First-principles data

When a neutral silicon vacancy defect (Vac_Si) (next to 1 Si, 5 Ta and 3 Zr) in Ta3Zr2Si4 [P2_1/c, No. 14] (supercell of 36 atoms) is calculated with r²SCAN, the mean outward shift of the defect site's first shell of neighbours is -0.026 Å and the largest shift of a host atom is 0.134 Å.